formula, symmetry, functional, result
CaBi2O3(TeO3), "R3, No. 146", r²SCAN shifted to the HSE06 gap, n⊥c (λ = 589 nm) 2.40; refractive index nc at 589 nm 2.26
Mg2B2O5, "P1, No. 1", r²SCAN shifted to the HSE06 gap, refractive index n at 29° from [100] (λ = 589 nm) 1.57; refractive index n for 589 nm light polarised at 49° to the c axis 1.64; n(589 nm) at 21° from the b axis 1.65
Na2MnTiF8, "Cmmm, No. 65", r²SCAN+U shifted to the HSE06 gap, refractive index along the a axis at 589 nm 1.51; refractive index n along [010] at λ = 589 nm 1.47; refractive index nc at 589 nm 1.66
Na3Y3MnS8, R-3m, r²SCAN shifted to the HSE06 gap, n⊥c (λ = 589 nm) 2.61; refractive index nc at 589 nm 2.40
TlPbPuBr6, P-31c, r²SCAN+rVV10 shifted to the HSE06 gap, n⊥c (λ = 589 nm) 1.94; refractive index nc at 589 nm 1.89
Cs3AuTe2, "R-3c, No. 167", r²SCAN+rVV10 shifted to the HSE06 gap, n⊥c (λ = 589 nm) 2.01; refractive index nc at 589 nm 2.47
K6TeO6, R-3, r²SCAN shifted to the HSE06 gap, n⊥c (λ = 589 nm) 1.71; refractive index nc at 589 nm 1.74
K6CdO4, "P63mc, No. 186", r²SCAN shifted to the HSE06 gap, n⊥c (λ = 589 nm) 1.82; refractive index nc at 589 nm 1.81